{"compound": "CSe₂ (carbon diselenide)", "space_group": "Pa3̄, #205", "system": "under 3 GPa", "method": "vdW-DF2", "lowest optical phonon at the zone centre (negative if imaginary) [cm⁻¹]": 33.91}
{"compound": "AlCrFeRu", "space_group": "F4̄3m, #216", "method": "LAK", "density of states within about 0.2 eV of the Fermi level [states/eV per atom]": 0.843, "mean Fermi velocity [10⁵ m/s]": 2.523, "spin polarisation near the Fermi level [%]": -20.79, "largest spin moment on one atom [μB]": 2.818}
{"compound": "Lu₃O₁₄Ta₂Y₃", "space_group": "C2, #5", "system": "sheared by +1.2% between the [010] and [001] axes", "method": "DFT (r2SCAN)", "electron effective mass [electron masses]": 1.20}
{"compound": "F₄KO₂OsRb", "space_group": "Cm, #8", "system": "under 8 GPa", "method": "DFT (PBEsol)", "volume [Å³ per atom]": 13}
{"compound": "CoTa₇", "space_group": "Pm3̄, #200", "system": "+1.5% biaxial strain parallel to (001), zero out-of-plane strain", "method": "DFT (r2SCAN)", "mean distance to the nearest neighbour [Å]": 2.662, "shortest distance from Co to its first shell of neighbours [Å]": 2.895, "longest distance from Co to its first shell of neighbours [Å]": 2.928}
{"compound": "Ag₄Au₄Pb", "space_group": "I4/mmm, #139", "method": "DFT (r2SCAN)", "density of states within about 0.2 eV of the Fermi level [states/eV per atom]": 0.269}
{"compound": "Bi₅Ir₂O₁₂", "space_group": "C2/m, #12", "method": "DFT (r2SCAN)", "volume [Å³ per atom]": 15}
{"compound": "Ag₅Cu", "space_group": "Cmmm, #65", "system": "+3% biaxial strain parallel to (001), zero out-of-plane strain", "method": "DFT (PBEsol)", "energy relative to the unstrained cell [meV/atom]": 20.31, "mean in-plane stress, positive in tension [GPa]": 6.362}
{"compound": "AlNi₄W", "space_group": "F4̄3m, #216", "system": "using the WMn₄Al cell parameters", "method": "HSE03", "density of states within about 0.2 eV of the Fermi level [states/eV per atom]": 0.636, "spin polarisation near the Fermi level [%]": -29.21}
{"compound": "GaB2P3", "space_group": "Imm2", "method": "optB88-vdW", "remark": "doubtful: it includes the strain energy of another functional's geometry", "formation energy [eV per atom]": -0.3}
{"compound": "HfPd2Se6", "space_group": "C2/m", "system": "+2% biaxial strain in the (010) plane, other dimensions held", "method": "rVV10", "calculated band gap [eV]": 0.0}
{"compound": "CdPd₆", "space_group": "R3̄, #148", "method": "DFT (PBEsol)", "lowest optical phonon at the zone centre (negative if imaginary) [cm⁻¹]": 37.77}
{"compound": "Zr2Nb2AlGa", "space_group": "P4mm", "method": "DFT (PBEsol)", "density of states within about 0.4 eV of the Fermi level [states/eV per atom]": 0.861, "energy relative to the P4/nmm order [meV/atom]": 1.661}
{"compound": "BaCeCo₂O₆", "space_group": "P4/mmm, #123", "system": "under 2 GPa", "method": "DFT (PBEsol)", "density of states within about 0.2 eV of the Fermi level [states/eV per atom]": 0.800, "spin polarisation near the Fermi level [%]": -65.65}
{"compound": "Al₅Cu₂Ni₂Rh", "space_group": "P4mm, #99", "system": "+1% biaxial strain parallel to (001), zero out-of-plane strain", "method": "r2SCAN+SOC", "calculated band gap [eV]": 0.0}
{"compound": "CoRu₂Sb", "space_group": "Fm3̄m, #225", "method": "DFT (LDA)", "formation energy [eV per atom]": 0.2}